Calculated properties

| compound | case | functional | remark | shortest Cl–W bond length to the surface [Å] | d_max(Cl–W_surf) [Å] | z − z(top heavy atom of the adsorbate-free surface) [Å] |
|---|---|---|---|---|---|---|
| bare W(110) | Cl atom (bonded to 3 W of the surface; one of 2 alike) of the adsorbed product of the step WCl4* → WCl3* + Cl* (earlier: WCl5 dissociates at its bond to Cl), coverage 0.88 per nm² | r2SCAN+rVV10 | the product may have lower forms | 2.47 | 2.59 | 1.9 |